DFT results

## delafossite YCuO2 in R-3m, +1% uniaxial strain along [0001]
GGA-PBEsol results
strain-induced change in total energy: 1.012 meV atom⁻¹
uniaxial tensile stress (negative in compression): 2.197 GPa

## CdHg3Se4 in P-43m, -0.5% biaxial strain in the (001) plane
r²SCAN results
strain-induced change in total energy: 0.150 meV atom⁻¹
average in-plane normal stress (+ tensile, − compressive): -0.163 GPa